Task: estimate the HSE06 hybrid DFT result for TaRu5 (Cmmm).
Answer: lowest optical phonon at the zone centre (negative if imaginary) 95.19 cm⁻¹

Q: What does B1WC give for ZnWS4 (C2/c)?
A: The calculated band gap is 0.50 eV.

Q: What does DFT (PBEsol) give for In2GaPSb2 (P3m1)?
A: The lowest optical phonon at the zone centre (negative if imaginary) is 24.55 cm⁻¹.

Task: estimate the MACE-MPA-0 (machine-learned potential) result for TiW2Mo2C5 (P3m1).
Answer: lowest optical phonon at the zone centre (negative if imaginary) 62.96 cm⁻¹